Calculated properties

spinel Y2CdSe4 (space group Fd-3m) by PBEsol -> mass per unit volume 5.132 g/cc, ⟨dNN⟩ 2.698 angstrom, lattice constant a 11.62 angstrom, average nearest-neighbor distance at the 6-coordinate Y site 2.832 angstrom; vs measured: a = 11.65 Å (spinel)